Computed values

[r2SCAN meta-GGA] cubic Y2O3 (Ia-3), Cu on Y's site, on the Y site with 6 O neighbours at a mean 2.28 Å, net spin 1 μB at charge +1 and 2 μB at charge 0, in a metastable form at charge +1 (remark: may be a broken-symmetry spin state; such energies were too low in their lab check): vertical luminescence energy for conduction-band electron capture, initial defect charge +1 = 3.56 eV
[HSE06 hybrid DFT] HfZrO4 (Pc), Si on Hf's site next to a vacancy of O, on the O site with 2 Hf + 2 Zr neighbours at a mean 2.19 Å, net spin 1 μB at charge +1 and 0 μB at charge 0, in a metastable form at charge 0 (remark: one charge is never the lowest (negative U); the host also self-traps holes; such energies were too low in their lab check): vertical optical emission energy, defect to valence band, charge 0 before capture = 3.31 eV, vertical valence-band-to-defect transition energy, initial charge +1 = 5.05 eV
[HSE06 hybrid DFT] sinoite (Si2N2O), Sc incorporated on the Si sublattice, total spin moment of 2 μB in the +1 charge state and 1 μB in the 0 charge state (remark: such energies were too low in their lab check): vertical luminescence energy for conduction-band electron capture, initial defect charge +1 = 5.55 eV, vertical valence-band-to-defect transition energy, initial charge +1 = 1.04 eV
[DD-r²SCAN] cubic diamond (C), substitutional W impurity, net spin moment: 1 μB for charge -1, 0 μB for charge -2, metastable defect configuration for charge -1 (remark: such values missed their lab check): vertical luminescence energy for conduction-band electron capture, initial defect charge -1 = 1.78 eV, vertical photoionisation energy for electron release from charge state -2 = 2.53 eV, vertical optical emission energy, defect to valence band, charge -2 before capture = 3.06 eV, vertical valence-band-to-defect transition energy, initial charge -1 = 3.81 eV
[DD-r²SCAN] hafnon (HfSiO4), N incorporated on the O sublattice, net spin moment: 1 μB for charge +2, 0 μB for charge +1, metastable defect configuration for charge +2 (remark: one charge is never the lowest (negative U); the same atoms are lower as another defect; the spin is unsure; such values missed their lab check): vertical luminescence energy for conduction-band electron capture, initial defect charge +2 = 5.29 eV, vertical photoionisation energy for electron release from charge state +1 = 8.33 eV, vertical optical emission energy, defect to valence band, charge +1 before capture = 0.26 eV, vertical valence-band-to-defect transition energy, initial charge +2 = 3.30 eV
[DD-r²SCAN] rutile GeO2 (P4_2/mnm), Au incorporated on the Ge sublattice, total spin moment of 1 μB in the 0 charge state and 2 μB in the -1 charge state (remark: such values missed their lab check): vertical luminescence energy for conduction-band electron capture, initial defect charge 0 = 0.66 eV, vertical photoionisation energy for electron release from charge state -1 = 3.11 eV, vertical optical emission energy, defect to valence band, charge -1 before capture = 1.89 eV, vertical valence-band-to-defect transition energy, initial charge 0 = 4.33 eV
[DD-r²SCAN] alpha-CaF2, vacancy on the F sublattice, total spin moment of 1 μB in the 0 charge state and 0 μB in the -1 charge state (remark: such values missed their lab check): vertical luminescence energy for conduction-band electron capture, initial defect charge 0 = 0.42 eV, vertical photoionisation energy for electron release from charge state -1 = 3.05 eV, vertical optical emission energy, defect to valence band, charge -1 before capture = 9.72 eV, vertical valence-band-to-defect transition energy, initial charge 0 = 12.35 eV
[r2SCAN meta-GGA] wurtzite AlN, Pt incorporated on the Al sublattice, total spin moment of 1 μB in the -2 charge state and 0 μB in the -3 charge state (remark: such energies were too low in their lab check): vertical luminescence energy for conduction-band electron capture, initial defect charge -2 = 0.28 eV, vertical photoionisation energy for electron release from charge state -3 = 2.08 eV, vertical optical emission energy, defect to valence band, charge -3 before capture = 2.82 eV, vertical valence-band-to-defect transition energy, initial charge -2 = 4.63 eV
[DD-r²SCAN] monoclinic HfO2 (P21/c), Sc on Hf's site next to interstitial Cu, net spin 1 μB at charge -1 and 0 μB at charge -2 (remark: one charge is never the lowest (negative U); the host also self-traps holes; such values missed their lab check): vertical optical emission energy, defect to valence band, charge -2 before capture = 4.41 eV, vertical valence-band-to-defect transition energy, initial charge -1 = 6.40 eV
[HISS] beta-Ga2O3 (C2/m), N on O's site next to a vacancy of O, on the O site with 4 Ga neighbours at a mean 2.01 Å and the O site with 3 Ga neighbours at a mean 1.87 Å, net spin 1 μB at charge 0 and 0 μB at charge -1, in a metastable form at charge 0 (remark: one charge is never the lowest (negative U); the host also self-traps holes; such values missed their lab check): vertical optical emission energy, defect to valence band, charge -1 before capture = 1.59 eV, vertical valence-band-to-defect transition energy, initial charge 0 = 4.55 eV
[DD-r²SCAN] anatase TiO2, vacancy on the Ti sublattice, total spin moment of 1 μB in the -3 charge state and 0 μB in the -4 charge state (remark: one charge is never the lowest (negative U); such values missed their lab check): vertical luminescence energy for conduction-band electron capture, initial defect charge -3 = 0.96 eV
[r2SCAN meta-GGA] alpha-quartz SiO2 (P3221), Zr on Si's site next to a vacancy of Si, net spin 1 μB at charge +1 and 0 μB at charge 0 (remark: such energies were too low in their lab check): vertical luminescence energy for conduction-band electron capture, initial defect charge +1 = 4.58 eV, vertical valence-band-to-defect transition energy, initial charge +1 = 2.03 eV
[HSE06 hybrid DFT] diamond-cubic Ge (Fd-3m), B on Ge's site next to a vacancy of Ge, net spin 1 μB at charge -2 and 0 μB at charge -3 (remark: the pair isn't bound at some charges; less sure for a partly filled level; depends on the cell's size; such energies were too low in their lab check): vertical luminescence energy for conduction-band electron capture, initial defect charge -2 = 0.13 eV, vertical photoionisation energy for electron release from charge state -3 = 0.24 eV, vertical optical emission energy, defect to valence band, charge -3 before capture = 0.55 eV, vertical valence-band-to-defect transition energy, initial charge -2 = 0.67 eV
[r2SCAN meta-GGA] wurtzite GaN (P63mc), Mg on Ga's site next to a vacancy of Ga, net spin 1 μB at charge +1 and 0 μB at charge 0 (remark: the spin is unsure; such energies were too low in their lab check): vertical luminescence energy for conduction-band electron capture, initial defect charge +1 = 1.26 eV, vertical photoionisation energy for electron release from charge state 0 = 2.14 eV, vertical optical emission energy, defect to valence band, charge 0 before capture = 0.22 eV, vertical valence-band-to-defect transition energy, initial charge +1 = 1.11 eV
[r2SCAN meta-GGA] 4H-SiC (P63mc), Mg on Si's site next to interstitial F, on the quasi-cubic site of Si, net spin 1 μB at charge 0 and 0 μB at charge -1 (remark: such energies were too low in their lab check): vertical luminescence energy for conduction-band electron capture, initial defect charge 0 = 1.37 eV, vertical photoionisation energy for electron release from charge state -1 = 2.11 eV, vertical optical emission energy, defect to valence band, charge -1 before capture = 0.50 eV, vertical valence-band-to-defect transition energy, initial charge 0 = 1.24 eV
[HSE06 hybrid DFT] diamond cubic Si, As–Si defect pair (As_Si–Si_i), net spin moment: 1 μB for charge +2, 0 μB for charge +1, metastable defect configuration for charge +1 (remark: one charge is never the lowest (negative U); it has rearranged away from the named sites; the pair isn't bound at some charges; such energies were too low in their lab check): vertical luminescence energy for conduction-band electron capture, initial defect charge +2 = 0.55 eV, vertical photoionisation energy for electron release from charge state +1 = 1.03 eV, vertical optical emission energy, defect to valence band, charge +1 before capture = 0.10 eV, vertical valence-band-to-defect transition energy, initial charge +2 = 0.59 eV
[r2SCAN meta-GGA] bixbyite In2O3 (Ia-3), Sn–vacancy defect pair (Sn_In–V_O), 6-fold O-coordinated In site, mean distance 2.19 Å, total magnetic moment 1 μB for q = +2 and 0 μB for q = +1 (remark: one charge is never the lowest (negative U); the pair isn't bound at some charges; the host also self-traps holes; such energies were too low in their lab check): vertical optical emission energy, defect to valence band, charge +1 before capture = 0.59 eV
[r2SCAN meta-GGA] zinc-blende AlAs (F-43m), Ti on Al's site, net spin 1 μB at charge 0 and 2 μB at charge -1 (remark: such energies were too low in their lab check): vertical luminescence energy for conduction-band electron capture, initial defect charge 0 = 0.16 eV, vertical photoionisation energy for electron release from charge state -1 = 0.38 eV, vertical optical emission energy, defect to valence band, charge -1 before capture = 1.43 eV, vertical valence-band-to-defect transition energy, initial charge 0 = 1.65 eV
[r2SCAN meta-GGA] alpha-Al2O3 (R-3c), Hf–H defect pair (Hf_Al–H_i), total spin moment of 1 μB in the +1 charge state and 0 μB in the 0 charge state (remark: one charge is never the lowest (negative U); such energies were too low in their lab check): vertical luminescence energy for conduction-band electron capture, initial defect charge +1 = 3.03 eV, vertical photoionisation energy for electron release from charge state 0 = 6.33 eV, vertical optical emission energy, defect to valence band, charge 0 before capture = 0.82 eV, vertical valence-band-to-defect transition energy, initial charge +1 = 4.13 eV
[HISS] monoclinic InGaZnO4 (P2/m), Si–F defect pair (Si_Ga–F_i), cation-ordered cell, M = 1 μB at charge +1, M = 0 μB at charge 0, metastable structure in charge state 0 (remark: the same atoms are lower as another defect; such values missed their lab check): vertical luminescence energy for conduction-band electron capture, initial defect charge +1 = 0.72 eV, vertical valence-band-to-defect transition energy, initial charge +1 = 3.33 eV
[HISS] MgO (Fm-3m), vanadium (V, which isn't a vacancy) on Mg's site, net spin 1 μB at charge +2 and 2 μB at charge +1 (remark: such values missed their lab check): vertical luminescence energy for conduction-band electron capture, initial defect charge +2 = 4.42 eV, vertical photoionisation energy for electron release from charge state +1 = 7.17 eV, vertical optical emission energy, defect to valence band, charge +1 before capture = 0.64 eV, vertical valence-band-to-defect transition energy, initial charge +2 = 3.39 eV
[HISS] zinc-blende ZnS, Au incorporated on the Zn sublattice, total spin moment of 2 μB in the +1 charge state and 1 μB in the 0 charge state (remark: such values missed their lab check): vertical luminescence energy for conduction-band electron capture, initial defect charge +1 = 3.26 eV, vertical photoionisation energy for electron release from charge state 0 = 3.85 eV, vertical optical emission energy, defect to valence band, charge 0 before capture = 0.08 eV, vertical valence-band-to-defect transition energy, initial charge +1 = 0.67 eV
[HSE06 hybrid DFT] baddeleyite (ZrO2), Ga incorporated on the Zr sublattice, total spin moment of 1 μB in the 0 charge state and 0 μB in the -1 charge state (remark: the same atoms are lower as another defect; such energies were too low in their lab check): vertical luminescence energy for conduction-band electron capture, initial defect charge 0 = 3.05 eV